First-principles data

magnesiocoulsonite (V₂MgO₄), substitutional Ca impurity at the vanadium site (Ca_V), x_Ca = 25%; DFT-r2SCAN (remark: not the ground state; doubtful: the cells may differ in a second way, such as a distortion that only some of them made, so their differences needn't come from the stated change); density of states within about 0.4 eV of the Fermi energy 0.339 states/eV per atom
Ca2Pd6Sb3 [P31m], Bi substituting for Sb, 1 in 9; OFR2; density of states within about 0.4 eV of the Fermi energy 0.396 states/eV per atom
ordered Hf₀.₇₅Ti₀.₂₅Bi [#59]; HSE06+D3(BJ); density of states within about 0.4 eV of the Fermi energy 0.563 states/eV per atom
intermetallic Pd₃Au₃Ga₂ [#189], substitutional Ni impurity at the Pd site (NiPd), 1 of 9 replaced; DFT-HSE06; density of states within about 0.4 eV of the Fermi energy 0.325 states/eV per atom